Calculated properties

Within r2SCAN+D3(BJ), an ultrathin sheet of Ga1 S2 in No. 2 (3-layer) is found to have a directional harmonic mean hole mass ⟨1/mh*⟩⁻¹ of 2.948 m₀. Within r2SCAN+D3(BJ)-ATM, post-perovskite CaSnO3 (remark: doubtful) is found to have a directional harmonic mean hole mass ⟨1/mh*⟩⁻¹ of 1.379 m₀. Within HSEsol, B2 Hg1 O6 Sn1 in No. 148 is found to have a directional harmonic mean hole mass ⟨1/mh*⟩⁻¹ of 1.551 m₀. Within mBEEF, Al5 P2 Sb3 in No. 119 is found to have a directional harmonic mean hole mass ⟨1/mh*⟩⁻¹ of 0.266 m₀.